## InGaZnO$_4$ with an amorphous structure, O atom (neighbours Ga at 1.84 Å (which has 4 O), Zn at 1.91 Å (4 O), Zn at 1.91 Å (4 O); 3.47 Å from the defect) at an O vacancy holding one H (charge -1; as H on metal; the missing O was bonded to 2 Ga and 1 Zn; nearest metals In at 2.0 Å, In at 2.1 Å, In at 2.4 Å, Ga at 2.8 Å and Ga at 3.5 Å)
HSE06 ΔSCF on r²SCAN geometries results
remark: not checked against measurements; a learned potential made the glass; it may ionize in a larger cell; metals trap two of the electrons, and in HSE06 such forms are almost never as stable as charge +1; without the cell's charged background, about 0.2 eV higher per unit of positive charge
XPS chemical shift ΔE$_b$ of the O 1s level relative to its mean in the defect-free film: -0.53 eV

## otherwise H-covered Ge(001)-2×1, reaction CH3* + H* → CH4(g) (recombinative desorption) at the two atoms of one dimer (Ge-CH3 and Ge-H), 2.56 nm² cell
HSE06-D3(BJ)//r²SCAN+rVV10 results
remark: r2SCAN+rVV10 missed its lab check on barriers
activation barrier: 2.45 eV
energy barrier of the reverse surface reaction, from adsorbed products: 1.61 eV

## cubic Laves phase TiCr$_2$, relaxed using the r2SCAN functional
r²SCAN + Boltzmann transport with a constant mean free path results
remark: this method missed its lab check; the mean Hall coefficient's sign depends on the scattering that is assumed
295 K ordinary Hall coeff. (low field, − for electrons, + for holes): -1.51 ×10⁻¹⁰ m³/C

## slab model of the tetragonal Hf$_{0.5}$Zr$_{0.5}$O$_2$ (112) surface (P42/nmc, free-standing, 8 cation layers), orientation referred to a 3.6 Å × 3.6 Å × 5.2 Å cell, cation planes alternately Hf and Zr, 3 surface O replaced 1:1 with NH per 37 Å² on each face
HSE06 on r²SCAN+rVV10 geometries results
remark: not checked against measurements; rough, as the bare film leaves this phase
E$_{sub}$ per O replaced by NH (referenced to the clean slab, NH$_3$ consumed, H$_2$O formed, negative if favored): 0.952 eV